DFT results

FeHO2 (Pmn21) by PBE (remark: doubtful: it includes the strain energy of another functional's geometry) -> energy relative to the Pnma structure -7.89 meV/atom
sodium metaantimonate (P4/mbm) by vdW-DF2 (remark: doubtful: it includes the strain energy of another functional's geometry) -> energy relative to the Pnma structure 50.20 meV/atom
nitrate of potash (Pmmn), initial structure: P21/m by PBE -> energy relative to the Pnma structure 22.94 meV/atom
nickel monosilicide (Fm-3m) by GFN1-xTB (tight binding) -> energy relative to the Pnma structure 171.1 meV/atom
tetragonal perovskite strontium tin oxide by rigid-ion Morse (force field) -> energy relative to the Pnma structure 0.95 meV/atom
dimagnesium silicate (Pbam) by PBE+D3 (remark: doubtful: it includes the strain energy of another functional's geometry) -> energy relative to the Pnma structure 148.9 meV/atom
stannous selenide (P63/mmc) by SCAN (remark: doubtful: it includes the strain energy of another functional's geometry) -> energy relative to the Pnma structure 108.3 meV/atom
caesium lead triiodide (I4/mcm) by PBE (remark: doubtful: it includes the strain energy of another functional's geometry) -> energy relative to the Pnma structure 14.59 meV/atom
iridium monosilicide (P63mc) by WC (remark: doubtful: it includes the strain energy of another functional's geometry) -> energy relative to the Pnma structure 661.9 meV/atom
germanium(II) fluoride (P212121) by PBE (remark: doubtful: it includes the strain energy of another functional's geometry) -> energy relative to the Pnma structure -15.53 meV/atom